In₂GaSe₄ in No. 121
functional: r2SCAN+rVV10
formation energy per atom: -0.6 eV/atom

Pd5Ga2Ge in Pbam
functional: DFT-r2SCAN
formation energy per atom: -0.6 eV/atom

Zr₂₀Si₁₃ in No. 10
functional: DFT-r2SCAN
formation energy per atom: -0.9 eV/atom

Li2PbTcCl8 in P-1
functional: r2SCAN+rVV10
formation energy per atom: -1.5 eV/atom

La₂Co₄Ge₃P in No. 99
functional: DFT-r2SCAN
formation energy per atom: -0.6 eV/atom

C₁₈H₈S₆ in No. 14
functional: r2SCAN+rVV10
formation energy per atom: 0.1 eV/atom

CeNi₅B₂ in No. 71
functional: DFT-r2SCAN
formation energy per atom: -0.4 eV/atom

La₂GaAl₂ in No. 12
functional: DFT-r2SCAN
formation energy per atom: -0.6 eV/atom

ThCoSn in No. 189
functional: DFT-r2SCAN
formation energy per atom: -0.4 eV/atom

Mg₂Ag₆Zn₃ in No. 12
functional: DFT-r2SCAN
formation energy per atom: -0.1 eV/atom

CdTi₄ON₂ in No. 187
functional: DFT-r2SCAN
formation energy per atom: -1.7 eV/atom

Ba₂MnTe₂F₂ in No. 115
functional: r2SCAN+rVV10
formation energy per atom: -2.6 eV/atom

SrCu₂(TeO₃)₂Cl₂ in No. 4
functional: r2SCAN+U
formation energy per atom: -1.5 eV/atom

K₄(H₂P₂O₇)₂·H₂O in No. 15
functional: DFT-r2SCAN
formation energy per atom: -2.0 eV/atom

Sc₅TaCo₆ in No. 71
functional: DFT-r2SCAN
formation energy per atom: -0.3 eV/atom

SrCaSn in Pnma
functional: DFT-r2SCAN
formation energy per atom: -0.8 eV/atom